First-principles data

According to DFT (r2SCAN), Ag2MgGeS4 (Pmn21) has a bulk over shear modulus of 3.53, a longitudinal sound speed of 4.42 km/s, a transverse sound speed of 2.01 km/s, a mean sound speed of 2.26 km/s, a Debye temperature of 239 K and a minimum lattice thermal conductivity of 0.59 W/(m K).

According to DFT (r2SCAN), intermetallic YTi$_{3}$ (P6$_{3}$/mmc) has a nearest neighbours (Ti–Ti) of 2.87 Å and a nearest neighbours (Y–Ti) of 3.13 Å.